Calculated properties

- wurtzite ZnO with 33.3% Mn on the cation sublattice, 0 GPa, Zn$_{32}$Mn$_{16}$O$_{48}$ quasirandom supercell, single configuration: PBEsol (remark: not checked against measurements; an electronic state is unsure) a-axis lattice constant 3.265 Å, c-axis lattice parameter 5.272 Å
- substitutional tungsten impurity at the Σ5 (210)[001] symmetric tilt grain boundary in face-centered cubic copper, W at one atom per 0.14 nm² of GB, loading along the GB normal at 0 K, no Poisson relaxation, 30-site bicrystal cell, narrowest dimension 3.6 Å, GB separation 12 Å, strain from clean bicrystal length L$_0$, σ > 0 in tension: PBEsol (remark: not fully relaxed) normal component of stress at 30% extension 15.3 GPa
- Si(100)-(2×1), with one H on each dimer atom, band of the symmetric C-H stretch of CH3 bonded to O (2 modes per cell) at the reacting site after the step Si-H* + SiPh(OMe)3 → Si-SiPh(OMe)2* + MeOH, 1.2 nm² cell: PBEsol (remark: not checked against measurements; the product may have lower forms) infrared intensity I$_⊥$ (per cell, field perpendicular to the surface plane) 25 km/mol
- extra Ga atom at an interstitial site near the amorphous Al$_2$O$_3$/amorphous InGa$_3$Zn$_2$O$_8$ interface, interface 1, 1.8 Å into a-InGa$_3$Zn$_2$O$_8$, charge +3: bonded to 4 O, charge +1: bonded to 3 O + 1 Zn: HSE06 (remark: one site in one model) net spin moment, q = +2 1 μ_B, d$_{min}$ of the Ga atom (bond to O, q = +2) 1.849 Å, IAO atomic charge of Ga for the defect in charge state +2 0.69 e, peak single-atom spin from Hirshfeld population analysis, on Ga, in the +2 charge state 0.41 μ_B
- GaAs (space group F-43m), Si on As's site at the Ga core of the Lomer edge dislocation, Burgers vector 1/2⟨110⟩, line along ⟨110⟩, glide plane (001), core structure: 5/7 ring, one defect per 16.0 Å of line: r²SCAN (remark: this method missed its lab check in Si; may be much too strong, as the cell's other dislocations add to the shear; includes the potential of a charged line, which depends on the cell; the crystal between the cell's cores is strongly sheared) dislocation binding energy for a Fermi level 0.24 eV above the valence band maximum, positive if attractive 0.11 eV, dislocation binding energy for a Fermi level 0.37 eV above the valence band maximum, positive if attractive 0.11 eV
- wurtzite AlN (space group P63mc), Ga on Al's site next to interstitial H, charge -1, Cs symmetry, local vibrational mode: the 2nd highest of 3: PBEsol at r²SCAN's lattice harmonic frequency 1647 cm-1
- V_O + F near the interface of amorphous SiO$_2$ on single-layer MoS$_2$, at a depth of 1.8 Å in amorphous SiO$_2$ from interface 1: HISS (remark: one site in one model; shallow levels aren't counted; includes a wider rearrangement of the stack) stable defect charge at E$_F$ = E$_V$ of 1L-MoS$_2$ 1 e, ground-state defect charge q with ε$_F$ at the monolayer MoS$_2$ conduction-band minimum 0.00 e
- monoclinic HfO2 (space group P21/c), La on Hf's site next to Nb on Hf's site, charge -1, spin 1/2, about C1 symmetry, nucleus: Nb with 7 O at 1.97 to 2.27 Å, part of the defect and with the most spin: HSE06 (remark: transition-metal guests' couplings missed their lab check; much of the isotropic part may be the PAW potential's error; the PAW potential put a test molecule's isotropic part far off; the orbital term is left out, and may be large) isotropic HFCC of niobium-93 -257 MHz
- 4H-SiC, Sc$_{\mathrm{Si}}$–Sc$_{\mathrm{Si}}$, on two quasi-cubic Si lattice sites, total spin moment 0 μB in the 0 charge state and 1 μB in the -1 charge state, a metastable rather than ground state in the -1 charge state: DD-r²SCAN (remark: the spin is unsure; may be a broken-symmetry spin state; such values missed their lab check) vertical transition energy for radiative electron capture, initial charge state 0 2.35 eV, vertical optical ionization energy, electron to the conduction band, initial charge state -1 3.18 eV, vertical emission energy for radiative hole capture at charge state -1 0.32 eV, vertical optical transition energy for hole ionization at q = 0 1.15 eV
- monoclinic ZrO2 (space group P21/c), Al on Zr's site next to interstitial F, charge -1, spin 1/2, about C1 symmetry, nucleus: Al with 5 O at 1.83 to 2.14 Å, part of the defect, 3.62 Å from the atom with the most spin: PBEsol on HSE06 geometries (remark: this charge is never the stable one) ²⁷Al nuclear quadrupole coupling constant (NQCC) 6.68 MHz, Voronoi atomic spin population ρ 0.000 electrons
- amorphous In-Ga-Zn oxide (In:Ga:Zn = 2:3:1), Ga atom (bonded to 5 O; 3.02 Å from the defect) at interstitial H (charge -1; as H on metal; nearest metals Ga at 1.7 Å, In at 1.9 Å, Ga at 2.8 Å, Ga at 3.0 Å and Ga at 3.0 Å): LAK on r²SCAN geometries (remark: such values missed their lab check; a learned potential made the glass; usually not the lowest form at this charge) ⁷¹Ga quadrupolar coupling constant C_Q -16.6 MHz
- acetic acid adsorbed on amorphous Si3N4 with 4.3 F and 4.3 NH per nm², undissociated, 0.86 molecules/nm²: HSE06-D3//r²SCAN+rVV10 (remark: not checked against measurements; one small patch, and a learned potential made the glass; the surface is metastable, as it has a lower form; at best metastable, as a reacted form is lower in r2SCAN+rVV10) ΔE$_{ads}$ (negative means binding) -0.79 eV
- cleavage of the Sc–O bond by HCl in water for the ScCl$_2$(H$_2$O)-OSc(OH)$_2$(H$_2$O) cluster model of Sc$_2$O$_3$, via initial addition of the incoming ligand to the metal, 1 M etchant as a preformed complex, 3 added explicit waters: PBE0-D3(BJ)/SMD//B3LYP-D4 (remark: this method missed its lab check; the change with temperature is unreliable; the metal has fewer neighbors than in many solids, so may react far more easily than its film; the metal may hold too few waters; ωB97M-V's barriers on metals are below measured ones; forms with a further bridge, which can be much lower, were left out) log10(k$_{Eyring}$/s⁻¹) per bond at 80 °C with 1 mol/L pre-associated etchant 5.1
- Si0.5Ge0.5(100)-(2×1), with one Cl on each dimer atom, C atom (in C2H5; bonded to 2 H and C, and to Ge of the surface) of reacted ZnEt2 (split into C2H5ClZn (with Cl from the slab, on Cl) and C2H5 (on Ge)), coverage 0.82 per nm²: PBEsol ΔSCF on r²SCAN+rVV10 geometries (remark: its lab check passed, but had no case like this; one random arrangement of the alloy; other products may be lower) C 1s core-level binding energy (CLBE, from the surface's pre-adsorption vacuum level, aligned to one measured peak) 289.49 eV
- clean (110) surface of InAs, C atom (in C6H14N; bonded to 3 H and C; one of 4 alike) of the adsorbed product of the step SiH3(NiPr2) → SiH3* + NiPr2*, θ = 0.64 nm⁻²: r²SCAN ΔSCF on r²SCAN+rVV10 geometries (remark: not checked against measurements; the product may have lower forms) chemical shift ΔE$_b$ of the carbon 1s binding energy relative to carbon bonded to 3 hydrogen atoms and to carbon in SiH$_3$(NiPr$_2$) vapour -1.50 eV, C 1s chemical shift in the initial-state approximation, referenced to carbon bonded to 3 H and one C in the free SiH$_3$(NiPr$_2$) molecule -0.06 eV, C 1s BE shift due to final-state effects (ref. C bound to 3 H and C in SiH$_3$(NiPr$_2$) vapour) -1.44 eV
- the aqueous cleavage of the W-O bond of WO2(OH)-OWO2OH (a cluster model of WO3) by H3PO4, no further explicit waters, etchant at 1 mol/L, a path on which the metal first binds the new group: LC-ωPBE-D3(BJ)/SMD//B3LYP-D4 (remark: this method missed its lab check; the change with temperature is unreliable; rough, as its top isn't a saddle; the metal has fewer neighbors than in many solids, so may react far more easily than its film; the metal may hold too few waters; ωB97M-V's barriers on metals are below measured ones; forms with a further bridge, which can be much lower, were left out) base-10 logarithm of the per-bond Eyring rate in s⁻¹ at 80 °C and an etchant concentration of 1 mol L⁻¹ 8.2, base-10 logarithm of the per-bond Eyring rate in s⁻¹ at 160 °C and an etchant concentration of 1 mol L⁻¹ 9.0
- aqueous cleavage of the Ge-O bond of Ge(GeH3)(OH)2-OGeH3 (a cluster model of germanium's native oxide) by H2O2 (keeping its O-O bond), with 3 extra explicit water molecules and 1 M etchant, via an associative route: ωB97M-V/SMD//B3LYP-D4 (remark: this method missed its lab check) largest free energy barrier at 25 °C measured from the reactants or any preceding minimum 82.5 kJ mol⁻¹, base-10 logarithm of the per-bond Eyring rate in s⁻¹ at 25 °C and an etchant concentration of 1 mol L⁻¹ -1.7, log_10 of the per-bond second-order Eyring rate constant (M⁻¹ s⁻¹) at 25 °C in the dilute limit -1.7
- product complex of the gas-phase ligand exchange Ni(tmeda)Cl2 + Al(C2H5)3 → Ni(tmeda)(C2H5)Cl + Al(C2H5)2Cl, triplet; tmeda: tetramethylethylenediamine: ωB97X-D3(BJ) distance between the Al and Cl atoms that become bonded in the reaction 2.24 Å, Mayer bond order (MBO) of the Al–Cl bond created during the reaction 0.74
- diamond (C), As$_{\mathrm{C}}$–C$_{\mathrm{i}}$, defect charge +2, near-Cs geometry, strictly C1: RPBE at r²SCAN's lattice smallest bond length r(C–C) in the defect center 1.308 Å
- clean (110) surface of In$_{0.5}$Ga$_{0.5}$As, F atom (bonded to As of the surface) of reacted XeF2 (split into Xe (with no bond to the surface), F (on Ga) and F (on As)), θ = 0.69 nm⁻²: HSE06 ΔSCF on r²SCAN+rVV10 geometries (remark: not checked against measurements; the alloy is an ordered stand-in; other products may be lower) F 1s binding energy shift relative to F bonded to Xe in gas-phase XeF$_2$ -2.05 eV
- (V_O + F) near the interface of amorphous SiO$_2$ with overlying monoclinic HfO$_2$(001), m-HfO$_2$ side of interface 1, defect-interface separation 0.2 Å: HISS (remark: one site in one model; a metastable level in HSE06; the defect moves or rebonds away from this site; includes a wider rearrangement of the stack; its depth differs with its charge; the same calculation in HSE06 missed its lab check) ε(+1/0) − E$_{VBM}$ (monoclinic HfO$_2$) 5.07 eV, ε(0/-1) − E$_{VBM}$ (monoclinic HfO$_2$) 5.11 eV
- hexagonal La$_2$O$_3$ (space group P$\bar{3}$m1), Hf$_{\mathrm{La}}$–O$_{\mathrm{i}}$, q = -1: r²SCAN net atomic charge from Bader analysis for one O atom 1.0 Å from the center of the defect -1.31 e, average partial charge from Bader analysis of 3 oxygen atoms 2.4 Å away from the defect center -1.37 e, average partial charge from Bader analysis of 3 oxygen atoms 2.9 Å away from the defect center -1.39 e, average partial charge from Bader analysis of 3 lanthanum atoms 3.2 Å away from the defect center 2.11 e, net atomic charge from Bader analysis for one O atom 3.2 Å from the center of the defect -1.39 e, net atomic charge from Bader analysis for one O atom 3.4 Å from the center of the defect -1.33 e
- Ga$_2$O$_3$ with an amorphous structure, Ga atom (bonded to 4 O; 3.90 Å from the defect) at an O vacancy (charge +2; the missing O was bonded to 3 Ga; nearest metals Ga at 1.6 Å, Ga at 2.0 Å, Ga at 2.1 Å, Ga at 3.6 Å and Ga at 3.6 Å): r²SCAN (remark: not checked against measurements; a learned potential made the glass; includes a lasting rearrangement of the glass; without the cell's charged background, about 0.2 eV higher per unit of positive charge; with the core hole its sign may differ) ΔE$_B$(Ga 1s, initial state) with respect to the pristine-film Ga average 0.57 eV, initial-state Ga 1s core-level shift (CLS) from the same atom's binding energy in the pristine structure 0.01 eV
- bixbyite In$_2$O$_3$, W$_{\mathrm{In}}$–Va$_{\mathrm{In}}$, charge +1, spin 1/2, on the In site with 6 O at a mean 2.18 Å and the In site with 6 O at a mean 2.19 Å, about C1 symmetry, nucleus: O with 4 In at 2.16 to 2.22 Å, 2.66 Å from the atom with the most spin: r²SCAN on HSE06 geometries (remark: this charge is never the stable one) Voronoi atomic spin population ρ 0.076 electrons
- F_O in amorphous In-Zn oxide (In:Zn = 2:1): HSE06 (relaxed in HSE06) (remark: a learned potential made the glass; not checked against measurements; a lower hop is often missed; one hop doesn't show how mobile it is; the sites that gave a value needn't be typical) std. dev. over sites of the minimum single-hop F migration energy, charge state +1 0.31 eV
- HfN (space group Fm$\bar{3}$m): r²SCAN (remark: not checked against measurements) bulk ballistic conductance per unit area along [1$\bar{1}$0] at 300 K 1.15 ×10¹⁵ S/m²
- thermal ALD of MoSi$_2$ on Mo/Si-terminated tetragonal MoSi$_2$(110) from MoF$_6$, then SiH$_3$Cl, doses: 10 Pa for 2 s then 100 Pa for 10 s, with 5 s purges: a mean-field microkinetic model on r²SCAN+rVV10//rev-vdW-DF2 (worse than guessing on published processes) (remark: this model missed its lab check; some by-products' volatility is assumed; saturation is unsure, as dense layers rebuild the surface; self-limited growth; the amount may depend on the film's assumed reach) net number of Mo atoms deposited per unit area per cycle at 300 °C 0.69 atoms/nm², net number of Si atoms deposited per unit area per cycle at 300 °C 1.4 atoms/nm², net number of Mo atoms deposited per unit area per cycle at 400 °C 2.6 atoms/nm², net number of Si atoms deposited per unit area per cycle at 400 °C 5.2 atoms/nm²
- pre-reactive complex for gas-phase ligand exchange between MoF$_5$ and SiH$_2$Cl$_2$ to form MoHF$_4$ and SiHCl$_2$F, spin multiplicity 2: ωB97X-D3(BJ) length of the Mo–F bond that is cleaved in the reaction 1.90 Å, Mayer bond order (MBO) of the Mo–F bond cleaved during the reaction 0.78, length of the Si–H bond that is cleaved in the reaction 1.47 Å, Mayer bond order (MBO) of the Si–H bond cleaved during the reaction 0.95, distance between the Mo and H atoms that become bonded in the reaction 3.71 Å, Mayer bond order (MBO) of the Mo–H bond created during the reaction 0.00
- surface reaction Al(CH$_3$)$_2$Cl_ad → Al(CH$_3$)$_2$_ad + Cl_ad on Al-terminated Al$_3$Ta(110) in the presence of 15.1 coadsorbed F per nm², slab area 1.4 × 10⁻¹⁴ cm² per cell: rev-vdW-DF2 (remark: the layer has a lower arrangement that the search missed; the surface itself rearranges; counts from the reactant's rearranged layer; the search may have missed a lower arrangement of the layer; may include a further rebuilding of the surface) TS Al···Cl distance (bond cleavage) 2.75 Å, imaginary frequency of the transition state (magnitude, rigid slab) 61 cm-1, transition-state net Bader charge of the adsorbate 0.13 e, zero-point energy contribution to the forward activation barrier -0.01 eV
- amorphous-phase MgSiO$_3$, one triplet O2 molecule, at one cell's bottleneck, in a ring of 4 Mg, 2 Si and 6 O atoms, centred 1.98 Å from the nearest atom of the undisturbed glass, closest contact O to Mg 2.11 Å: r²SCAN+rVV10 (remark: a learned potential made the glass; bonds of the glass change; the search can miss sites where the gas takes an electron or reacts; counted from a lower form of the glass; the gas is partly an ion, which semilocal DFT favours) jump distance 2.7 Å, max. net displacement of a matrix atom in the diffusion jump 1.1 Å, diffusion barrier of that individual hop from its less stable site, with coarser settings 0.11 eV, activation energy for that single hop out of the deeper well (coarser computational settings) 1.12 eV
- C-for-O substitution in the near-interface region of an a-Al$_2$O$_3$/bixbyite In$_2$O$_3$(001) stack, in the bixbyite In$_2$O$_3$ region, d = 6.2 Å from interface 1: HSE06 (remark: one site in one model; one charge is only metastable; the defect moves or rebonds away from this site; includes a wider rearrangement of the stack; an unsure charge correction; its depth differs with its charge; this method missed its lab check) +6/+5 thermodynamic transition level with respect to the VBM of bixbyite In$_2$O$_3$ 3.13 eV
- a-InGaZnO (In:Ga:Zn = 3:2:1), O atom (bonded to 2 In, 1 Ga and 1 Zn; 3.15 Å from the defect) at an O vacancy holding one H (charge +1; as H on metal; the missing O was bonded to 2 In and 1 Ga; nearest metals Ga at 1.8 Å, In at 2.2 Å, In at 2.3 Å, In at 3.6 Å and Ga at 3.7 Å): HSE06 on r²SCAN geometries (remark: such values missed their lab check; a learned potential made the glass) C_Q(¹⁷O) 3.35 MHz